{"formula": "bare W(110)", "case": "MoO2Cl2 adsorbed on a full inhibitor layer of butanethiol (bound by BuSH → C4H9S* + ½ H2; 6.1 per nm²), 1.48 nm² cell", "xc": "transition-state theory on rev-vdW-DF2//r²SCAN+rVV10", "remark": "not checked against measurements; it binds more strongly between the inhibitors; rates may be too high at low temperature; the adsorbed precursor is ionized, so this holds only at about one per cell; with estimated vibrations", "Arrhenius activation energy for molecular desorption (400 °C) [eV]": 0.51, "log10 k_des (k_des in s⁻¹) for desorption of the intact molecule at 250 °C": 11.5, "log10 k_des (k_des in s⁻¹) for desorption of the intact molecule at 400 °C": 12.6}
{"formula": "O-terminated TiN(111) with 1 ML O on the sites of the next N layer and H on 1/3 of the O atoms", "case": "reaction C6H11O* + H* → C6H12O at a full inhibitor layer of 3-hexyne (bound by hexyne + H* → C6H11*; 3.1 per nm²), 1.62 nm² periodic slab model", "xc": "transition-state theory on rev-vdW-DF2//r²SCAN+rVV10", "remark": "r2SCAN+rVV10 missed its lab check on layers' densities and losses", "k_B T² d ln k_fwd/dT at 250 °C [eV]": 1.58, "decadic logarithm of the rate constant for the forward step in s⁻¹ at 250 °C": -2.1, "log10(k_rev/s⁻¹) at 250 °C": 11.7, "E_a for desorption of the gaseous product (Arrhenius, 250 °C) [eV]": 0.70, "log10 of the desorption rate constant of the gaseous product in s⁻¹ at 250 °C": 12.0}
{"formula": "a-HfO2 with an OH site density of 6.7 sites/nm²", "case": "reaction O-H* + HfCl4 → O-HfCl3* + HCl at a full inhibitor layer of CF3C2H4SH (bound by CF3C2H4SH + OH* → C3H4SF3* + H2O; 3.3 per nm²), 1.19 nm² periodic slab model", "xc": "r²SCAN+rVV10", "remark": "not checked against measurements; one patch of a glass that a learned potential made", "reaction energy with the products still adsorbed, referenced to the separated reactants [eV]": -0.82}
{"formula": "clean Ru(0001) surface", "case": "bis(acetylacetonato)dicarbonylruthenium adsorbed on a full inhibitor layer of butanethiol (bound by BuSH → C4H9S* + ½ H2; 5.7 per nm²), 1.57 nm² surface unit cell, gas-phase pressure of 10 Pa", "xc": "transition-state theory on optB88-vdW//r²SCAN+rVV10", "remark": "not checked against measurements; with estimated vibrations", "log10 of the equilibrium fractional coverage of the molecular (non-dissociated) precursor state at 250 °C, ignoring its reactions": -7.9}
{"formula": "a-SiO2 with an OH site density of 4.1 sites/nm²", "case": "TiI4 adsorbed on a full inhibitor layer of (dimethylamino)trimethylsilane (bound by SiMe3(NMe2) + H* → SiC3H9* + C2H7N; 2.8 per nm²), less one molecule per cell,, 1.45 nm² periodic slab model", "xc": "transition-state theory on HSE06-D3(BJ)//r²SCAN+rVV10", "remark": "not checked against measurements; one patch of a glass that a learned potential made; the slab has a lower form; with estimated vibrations", "log10 k_des (k_des in s⁻¹) for desorption of the intact molecule at 250 °C": 10.8, "log10 k_des (k_des in s⁻¹) for desorption of the intact molecule at 400 °C": 12.3, "log10 k_des (k_des in s⁻¹) for desorption of the intact molecule at 550 °C": 13.2}
{"formula": "clean Cu(111) surface", "case": "reaction C8H20NSi* + H2O → SiMe2(nBu)(NMe2) + OH* at a full inhibitor layer of butyl(dimethylamino)dimethylsilane (bound by SiMe2(nBu)(NMe2) → SiC8H20N* + ½ H2; 1.3 per nm²), 1.48 nm² surface unit cell, gas-phase pressure of 10 Pa", "xc": "transition-state theory on r²SCAN+rVV10", "remark": "this method missed its lab check on layers' densities and losses", "Arrhenius activation energy for reaction from the adsorbed state (250 °C) [eV]": 1.08, "base-10 logarithm of the Arrhenius A factor for reaction from the adsorbed precursor state in s⁻¹ at 250 °C": 10.4, "log10 of the surface reaction rate constant relative to the adsorbed state, k in s⁻¹, T = 250 °C": 0.0, "log10(k_rev/s⁻¹) at 250 °C": -1.3, "E_a for desorption of the gaseous product (Arrhenius, 250 °C) [eV]": 1.13, "log10 of the pre-exponential factor for product desorption in s⁻¹ at 250 °C": 18.5}
{"formula": "β-Si3N4(0001) with 6.0 OH and 6.0 NH per nm², carrying the product of O-H* + Ru(cymene)(chd) → O-Ru(cymene)(chd·H)*", "case": "H2 adsorbed, 1.50 nm² periodic slab model", "xc": "transition-state theory on optB88-vdW//r²SCAN+rVV10", "remark": "not checked against measurements; the slab has a lower form", "log10 k_des (k_des in s⁻¹) for desorption of the intact molecule at 150 °C": 12.8, "log10 k_des (k_des in s⁻¹) for desorption of the intact molecule at 250 °C": 12.9, "log10 k_des (k_des in s⁻¹) for desorption of the intact molecule at 350 °C": 12.9, "log10 k_des (k_des in s⁻¹) for desorption of the intact molecule at 450 °C": 12.9}